Simulation summary

* gaseous Re(NH2)⁺, sextet, cation of: amidorhenium: ωB97X-D3(BJ) Re-N distance 1.887 Å